compound	method	remark	result
the reaction cyclo[CH(SiH3)CHCHCHCH]* → cyclo[CH(SiH2)CHCHCHCH]* + H* on Si-terminated C54-TiSi2(111)	optB88-vdW//rev-vdW-DF2	not checked against measurements	reaction energy (each species adsorbed separately) -0.29 eV
the reaction OCHNCHO* → OCHNCO* + H* on Cu(111)	rev-vdW-DF2	this method missed its lab check	activation barrier from the adsorbed reactant 1.44 eV